DFT results

Q: What does PET-MAD-S 1.6 (machine-learned potential) give for the (110) surface of Pd2GeSi [P4mm, no. 99] (14.5 Å thick)?
A: The surface energy is 0.69 J/m².

Task: estimate the PBEsol result for the (110) surface of V3Ag2 [I4/mmm] (8.5 Å film).
Answer: surface energy 1.92 J/m²

Q: What does PET-OMAD-S (machine-learned potential) give for the (001) surface of SnTe3 [P4/nmm, no. 129] (12.9 Å thick)?
A: The surface energy is 0.12 J/m².

Q: What does PBEsol+D3(BJ) give for the (010) surface of zinc telluride [Pmmn, no. 59] (13.2 Å thick) (remark: doubtful: it includes the strain energy of another functional's geometry)?
A: The surface energy is 0.37 J/m².
In the lab, ZnTe (F-43m) shows a surface energy of 0.56 J/m² ((110) face, fracture energy, fracture experiments).

Task: estimate the AM05 result for the (11-20) surface of KCdBiCl6 [P312, no. 149] (6.9 Å thick) (remark: doubtful: it includes the strain energy of another functional's geometry).
Answer: surface energy 0.17 J/m²

Q: What does BLYP give for the (110) surface of W3MoCr2 [P4/mmm, no. 123] (4.3 Å thick) (remark: doubtful: it includes the strain energy of another functional's geometry)?
A: The surface energy is 2.38 J/m².

Q: What does LDA give for the (001) surface of LaCo4B4 [P4_2/n, no. 86] (7.5 Å thick) (remark: doubtful: it includes the strain energy of another functional's geometry)?
A: The surface energy is 2.81 J/m².

Q: What does PET-OMat-S (machine-learned potential) give for the (110) surface of TiTaNbRh [P4mm] (6.7 Å film)?
A: The surface energy is 2.06 J/m².

Task: estimate the PBEsol result for the (11-20) surface of SrCa2Mg2Ga2 [R-3m] (4.8 Å film).
Answer: surface energy 0.67 J/m²

Task: estimate the PBEsol result for the (010) surface of Rb2PdPtO4 [Amm2, no. 38] (9.7 Å thick).
Answer: surface energy 0.17 J/m²

Q: What does PBEsol give for the (10-10) surface of Ti6Bi2P [P-62m] (6.3 Å film)?
A: The surface energy is 1.29 J/m².

Q: What does mBEEF give for the (11-20) surface of ScAl2 [P6/mmm, no. 191] (6.7 Å thick) (remark: doubtful: it includes the strain energy of another functional's geometry)?
A: The surface energy is 1.31 J/m².

Q: What does HSEsol give for the (100) surface of Ba2Au2Sn [Immm, no. 71] (9.5 Å thick) (remark: doubtful: it includes the strain energy of another functional's geometry)?
A: The surface energy is 0.64 J/m².

Task: estimate the MACE-MPA-0 (machine-learned potential) result for the (11-20) surface of Si5C3 [P3m1] (7.9 Å film).
Answer: surface energy 1.61 J/m²

Q: What does r2SCAN+SOC give for the (101) surface of PtCu4 [I4/mmm, no. 139] (10.8 Å thick) (remark: doubtful: it includes the strain energy of another functional's geometry)?
A: The surface energy is 1.87 J/m².

Q: What does TM give for the (100) surface of LaAuN [P4/nmm, no. 129] (7.3 Å thick) (remark: doubtful: it includes the strain energy of another functional's geometry)?
A: The surface energy is 1.42 J/m².

Task: estimate the HSE03+SOC result for the (10-10) surface of hexagonal close-packed tin (11.7 Å thick) (remark: doubtful: it includes the strain energy of another functional's geometry).
Answer: surface energy 0.35 J/m²
In the lab, Sn (phase not stated) shows a mean surface energy of 0.68 J/m² (at melting point).

Task: estimate the r2SCAN+D3(BJ)-ATM result for the (001) surface of SrPd4In6 [I-42m, no. 121] (10.0 Å thick).
Answer: surface energy 1.22 J/m²

Q: What does PET-OMat-S (machine-learned potential) give for the (100) surface of Y4AsTe3 [I4/mmm, no. 139] (9.0 Å thick)?
A: The surface energy is 0.32 J/m².

Q: What does r²SCAN give for the (001) surface of Co2Ag2Cu [C2/m] (16.6 Å film)?
A: The surface energy is 1.35 J/m².

Task: estimate the HISS result for the (010) surface of La2YRhPd2Sn3 [Amm2, no. 38] (19.6 Å thick) (remark: doubtful: it includes the strain energy of another functional's geometry).
Answer: surface energy 1.15 J/m²

Q: What does optB88-vdW give for the (10-10) surface of Mg3Y3CuSi2 [P-62m, no. 189] (18.5 Å thick) (remark: doubtful: it includes the strain energy of another functional's geometry)?
A: The surface energy is 1.37 J/m².

Task: estimate the LDA result for the (10-10) surface of BaV2CoO8 [P-3, no. 147] (13.4 Å thick) (remark: doubtful: it includes the strain energy of another functional's geometry).
Answer: surface energy 0.49 J/m²

Q: What does PBEsol give for the (11-20) surface of SrAuAg2 [R3m, no. 160] (4.7 Å thick)?
A: The surface energy is 0.81 J/m².